DFT results

| compound | space group | method | average electron effective mass [m_e] |
|---|---|---|---|
| BaCaHgSb2 | #36 | r2SCAN+rVV10 | 0.29 |